First-principles data

We ran PBEsol on a neutral Fe-on-Ti antisite (site 3 of 3) in Ti5Fe4Ga (P4/mmm) (40-atom cell) and found that its average outward displacement of the defect's nearest neighbors is -0.046 Å and its maximum change in position of a host atom is 0.112 Å.
We ran r2SCAN on the neutral V_Na defect in tetragonal NaAgIn2Te4 (#82) (supercell of 32 atoms) and found that its average outward displacement of the defect's nearest neighbors is -0.268 Å and its maximum change in position of a host atom is 0.278 Å.
When the neutral V_I defect (site 1 of 4) in monoclinic iodine (#5) (supercell of 24 atoms) is calculated with r²SCAN+D3(BJ), the average outward displacement of the defect's nearest neighbors is -0.191 Å and the maximum change in position of a host atom is 0.294 Å.
We ran r2SCAN on a neutral Ag vacancy (site 3 of 3) in Ag3CuIn8 (P422) (24-atom cell) and found that its average outward displacement of the defect's nearest neighbors is -0.097 Å and its maximum change in position of a host atom is 0.145 Å.